Simulation summary

When a substitutional vanadium impurity at the Ti site in anatase titania in I4_1/amd (charge -1, spin 1, about C2v symmetry, nucleus: Ti with 6 O at 1.93 to 2.01 Å, 3.0 Å from the atom with the most spin, mean of 2 alike) is calculated with DD-PBE0 on HSE06 geometries (remark: not checked against measurements), the quadrupole coupling constant eQV_zz/h for titanium-47 is 1.56 MHz.